First-principles data

Calculations on MoOI2* on Mo(110) with rev-vdW-DF2 (remark: some starts fell apart, so it may be short-lived) yield a ΔE_ZPE upon adsorption of 0.02 eV, a net Bader charge of the adsorbate of -1.54 e, an adsorption-induced work function shift Δφ for a surface area of 1.12 nm² per adsorbate of -0.60 eV and a wavenumber of the stiffest harmonic adsorbate mode of 409 1/cm.
Calculations on SiBr2 adsorbed on Si-terminated ZrSi2(021) (axes c < a < b) with rev-vdW-DF2 (remark: some starts fell apart, so it may be short-lived) yield a ΔE_ZPE upon adsorption of 0.04 eV, a net Bader charge of the adsorbate of -0.29 e, an adsorption-induced work function shift Δφ for a surface area of 0.92 nm² per adsorbate of 0.16 eV and a wavenumber of the stiffest harmonic adsorbate mode of 401 1/cm.
Calculations on cyclo[CH(SiCl3)CHCHCHCH]* on Si-terminated NbSi2(10-12) with rev-vdW-DF2 yield a ΔE_ZPE upon adsorption of 0.02 eV, a net Bader charge of the adsorbate of -1.27 e, an adsorption-induced work function shift Δφ for a surface area of 1.53 nm² per adsorbate of -0.16 eV and a wavenumber of the stiffest harmonic adsorbate mode of 3112 1/cm.
Calculations on AlH2Cp adsorbed on Al/Rh-terminated RhAl(110) with rev-vdW-DF2 (remark: some starts fell apart, so it may be short-lived) yield a ΔE_ZPE upon adsorption of -0.01 eV, a net Bader charge of the adsorbate of -0.01 e, an adsorption-induced work function shift Δφ for a surface area of 1.01 nm² per adsorbate of -0.66 eV and a wavenumber of the stiffest harmonic adsorbate mode of 3091 1/cm.
Calculations on HiPr-amd adsorbed on Si-terminated CoSi2(111) (HiPr-amd: N,N'-diisopropylacetamidine) with rev-vdW-DF2 yield a ΔE_ZPE upon adsorption of 0.07 eV, a net Bader charge of the adsorbate of -0.12 e, an adsorption-induced work function shift Δφ for a surface area of 1.49 nm² per adsorbate of -1.43 eV and a wavenumber of the stiffest harmonic adsorbate mode of 3165 1/cm.
Calculations on AlClF2 on Al-terminated RuAl(100) with rev-vdW-DF2 yield a ΔE_ZPE upon adsorption of 0.03 eV, a net Bader charge of the adsorbate of -0.49 e, an adsorption-induced work function shift Δφ for a surface area of 1.07 nm² per adsorbate of 0.77 eV and a wavenumber of the stiffest harmonic adsorbate mode of 543 1/cm.
With rev-vdW-DF2, we obtain for AlBr2Cl adsorbed on Al-terminated γ-TiAl(110) a ΔE_ZPE upon adsorption of 0 eV, a net Bader charge of the adsorbate of -1.31 e, an adsorption-induced work function shift Δφ for a surface area of 1.37 nm² per adsorbate of 0.46 eV and a wavenumber of the stiffest harmonic adsorbate mode of 321 1/cm.
With rev-vdW-DF2, we obtain for CH3Br on N/Ti-terminated TiN(100) a ΔE_ZPE upon adsorption of 0.02 eV, a net Bader charge of the adsorbate of -0.03 e, an adsorption-induced work function shift Δφ for a surface area of 1.07 nm² per adsorbate of -0.31 eV and a wavenumber of the stiffest harmonic adsorbate mode of 3095 1/cm.
With rev-vdW-DF2, we obtain for CH3C(CH2)CH3* on Ru(0001) a ΔE_ZPE upon adsorption of -0.06 eV, a net Bader charge of the adsorbate of -0.28 e, an adsorption-induced work function shift Δφ for a surface area of 1.02 nm² per adsorbate of -0.80 eV and a wavenumber of the stiffest harmonic adsorbate mode of 2981 1/cm.
With rev-vdW-DF2, we obtain for CH3CCH* on Rh(111) a ΔE_ZPE upon adsorption of 0.04 eV, a net Bader charge of the adsorbate of -0.24 e, an adsorption-induced work function shift Δφ for a surface area of 1.01 nm² per adsorbate of -0.57 eV and a wavenumber of the stiffest harmonic adsorbate mode of 2993 1/cm.
Calculations on CH2CCHCCH adsorbed on Al/Ir-terminated IrAl(110) with rev-vdW-DF2 yield a ΔE_ZPE upon adsorption of 0.1 eV, a net Bader charge of the adsorbate of -1.46 e, an adsorption-induced work function shift Δφ for a surface area of 1.02 nm² per adsorbate of -0.60 eV and a wavenumber of the stiffest harmonic adsorbate mode of 3066 1/cm.
With rev-vdW-DF2, we obtain for cyclo[CH(CH2CH3)CH2CH2CH2CH2]* on Si-terminated NiSi2(111) a ΔE_ZPE upon adsorption of 0 eV, a net Bader charge of the adsorbate of -0.06 e, an adsorption-induced work function shift Δφ for a surface area of 1.15 nm² per adsorbate of -0.15 eV and a wavenumber of the stiffest harmonic adsorbate mode of 3005 1/cm.
With rev-vdW-DF2, we obtain for SiF2I2 on Co/Si-terminated CoSi(100) a ΔE_ZPE upon adsorption of 0.01 eV, a net Bader charge of the adsorbate of 0.08 e, an adsorption-induced work function shift Δφ for a surface area of 1.17 nm² per adsorbate of -0.39 eV and a wavenumber of the stiffest harmonic adsorbate mode of 905 1/cm.
With rev-vdW-DF2, we obtain for SiH3I adsorbed on Si-terminated tetragonal WSi2(112) a ΔE_ZPE upon adsorption of 0.02 eV, a net Bader charge of the adsorbate of 0.07 e, an adsorption-induced work function shift Δφ for a surface area of 1.24 nm² per adsorbate of -0.44 eV and a wavenumber of the stiffest harmonic adsorbate mode of 2194 1/cm.
Calculations on CH2CHCCH(ads) on PtSi(011) (b < a < c setting) with outermost Si layer with rev-vdW-DF2 yield a ΔE_ZPE upon adsorption of 0.08 eV, a net Bader charge of the adsorbate of -1.20 e, an adsorption-induced work function shift Δφ for a surface area of 1.58 nm² per adsorbate of -0.29 eV and a wavenumber of the stiffest harmonic adsorbate mode of 3048 1/cm.
Calculations on SiBr3Cl adsorbed on Si-terminated t-MoSi2(112) with rev-vdW-DF2 yield a ΔE_ZPE upon adsorption of 0.02 eV, a net Bader charge of the adsorbate of -0.02 e, an adsorption-induced work function shift Δφ for a surface area of 1.24 nm² per adsorbate of -0.15 eV and a wavenumber of the stiffest harmonic adsorbate mode of 560 1/cm.
With rev-vdW-DF2, we obtain for HCN on Ni/Si-terminated NiSi(111) a ΔE_ZPE upon adsorption of 0.09 eV, a net Bader charge of the adsorbate of -2.20 e, an adsorption-induced work function shift Δφ for a surface area of 1.16 nm² per adsorbate of -0.04 eV and a wavenumber of the stiffest harmonic adsorbate mode of 2971 1/cm.
With rev-vdW-DF2, we obtain for N(CH3)3 on Al/Sc-terminated Al3Sc(111) a ΔE_ZPE upon adsorption of 0.06 eV, a net Bader charge of the adsorbate of -0.07 e, an adsorption-induced work function shift Δφ for a surface area of 1.16 nm² per adsorbate of -0.75 eV and a wavenumber of the stiffest harmonic adsorbate mode of 3026 1/cm.
With rev-vdW-DF2, we obtain for Ir(CH2CHCH2)(CO)3(ads) on IrSi(011) (b < a < c setting) with outermost Si layer a ΔE_ZPE upon adsorption of 0.04 eV, a net Bader charge of the adsorbate of -1.34 e, an adsorption-induced work function shift Δφ for a surface area of 1.57 nm² per adsorbate of -0.25 eV and a wavenumber of the stiffest harmonic adsorbate mode of 3122 1/cm.
Calculations on SiFI3 adsorbed on Si-terminated MnP-type RhSi(011) (axes b < a < c) with rev-vdW-DF2 (remark: some starts fell apart, so it may be short-lived) yield a ΔE_ZPE upon adsorption of 0.01 eV, a net Bader charge of the adsorbate of 0.06 e, an adsorption-induced work function shift Δφ for a surface area of 1.58 nm² per adsorbate of -0.19 eV and a wavenumber of the stiffest harmonic adsorbate mode of 847 1/cm.
Calculations on AlClI2 adsorbed on Al-terminated Al3Ti(110) with rev-vdW-DF2 (remark: some starts fell apart, so it may be short-lived) yield a ΔE_ZPE upon adsorption of 0 eV, a net Bader charge of the adsorbate of -1.22 e, an adsorption-induced work function shift Δφ for a surface area of 1.4 nm² per adsorbate of 0.36 eV and a wavenumber of the stiffest harmonic adsorbate mode of 296 1/cm.
With rev-vdW-DF2, we obtain for SiH4* on W(110) a ΔE_ZPE upon adsorption of -0.02 eV, a net Bader charge of the adsorbate of -0.67 e, an adsorption-induced work function shift Δφ for a surface area of 1.14 nm² per adsorbate of -0.20 eV and a wavenumber of the stiffest harmonic adsorbate mode of 2165 1/cm.
With rev-vdW-DF2, we obtain for Al(CH3CH(CH2)CH3)I2 adsorbed on Al-terminated Al3Ta(110) a ΔE_ZPE upon adsorption of -0.01 eV, a net Bader charge of the adsorbate of -0.87 e, an adsorption-induced work function shift Δφ for a surface area of 1.4 nm² per adsorbate of 0.28 eV and a wavenumber of the stiffest harmonic adsorbate mode of 2988 1/cm.
With rev-vdW-DF2, we obtain for AlCl* on Ni(111) a ΔE_ZPE upon adsorption of 0.04 eV, a net Bader charge of the adsorbate of 1.00 e, an adsorption-induced work function shift Δφ for a surface area of 0.85 nm² per adsorbate of 0.26 eV and a wavenumber of the stiffest harmonic adsorbate mode of 574 1/cm.
With rev-vdW-DF2, we obtain for Ir(CH2CHCH2)(CO)3* on Ir(211) (remark: some starts fell apart, so it may be short-lived) a ΔE_ZPE upon adsorption of -0.05 eV, a net Bader charge of the adsorbate of -0.34 e, an adsorption-induced work function shift Δφ for a surface area of 1.82 nm² per adsorbate of -0.13 eV and a wavenumber of the stiffest harmonic adsorbate mode of 3104 1/cm.
Calculations on CH2NH adsorbed on Hf/N-terminated HfN(100) with rev-vdW-DF2 yield a ΔE_ZPE upon adsorption of 0 eV, a net Bader charge of the adsorbate of -1.10 e, an adsorption-induced work function shift Δφ for a surface area of 1.03 nm² per adsorbate of 0.23 eV and a wavenumber of the stiffest harmonic adsorbate mode of 3380 1/cm.
Calculations on Zn(iPr-amd)(C2H5) adsorbed on Co(0001) (iPr-amd: N,N'-diisopropylacetamidinate) with rev-vdW-DF2 yield a ΔE_ZPE upon adsorption of -0.01 eV, a net Bader charge of the adsorbate of -0.17 e, an adsorption-induced work function shift Δφ for a surface area of 1.33 nm² per adsorbate of -1.23 eV and a wavenumber of the stiffest harmonic adsorbate mode of 3057 1/cm.
Calculations on SiBr3Cl adsorbed on Si-terminated TaSi2(10-12) with rev-vdW-DF2 yield a ΔE_ZPE upon adsorption of 0.02 eV, a net Bader charge of the adsorbate of -0.03 e, an adsorption-induced work function shift Δφ for a surface area of 1.53 nm² per adsorbate of -0.08 eV and a wavenumber of the stiffest harmonic adsorbate mode of 563 1/cm.
With rev-vdW-DF2, we obtain for CH3NH2 on (131)-oriented C54 TiSi2 with a mixed Si/Ti terminating layer (crystal axes chosen so that a < b < c) a ΔE_ZPE upon adsorption of 0.08 eV, a net Bader charge of the adsorbate of 0.04 e, an adsorption-induced work function shift Δφ for a surface area of 1.11 nm² per adsorbate of -0.77 eV and a wavenumber of the stiffest harmonic adsorbate mode of 3405 1/cm.
With rev-vdW-DF2, we obtain for MoOCl2 on Si-terminated Mo5Si3(110) a ΔE_ZPE upon adsorption of 0.05 eV, a net Bader charge of the adsorbate of -1.65 e, an adsorption-induced work function shift Δφ for a surface area of 1.01 nm² per adsorbate of -0.02 eV and a wavenumber of the stiffest harmonic adsorbate mode of 638 1/cm.
With rev-vdW-DF2, we obtain for cyclo[CH(SiH3)CHCHCHCH] on Ru/Si-terminated CsCl-type RuSi(110) a ΔE_ZPE upon adsorption of -0.03 eV, a net Bader charge of the adsorbate of -0.17 e, an adsorption-induced work function shift Δφ for a surface area of 0.97 nm² per adsorbate of -0.95 eV and a wavenumber of the stiffest harmonic adsorbate mode of 3105 1/cm.
With rev-vdW-DF2, we obtain for Al(CH3CH(CH2)CH3)2Cl adsorbed on Al-terminated θ-CuAl2(001) a ΔE_ZPE upon adsorption of -0.01 eV, a net Bader charge of the adsorbate of -0.50 e, an adsorption-induced work function shift Δφ for a surface area of 1.83 nm² per adsorbate of 0.04 eV and a wavenumber of the stiffest harmonic adsorbate mode of 3014 1/cm.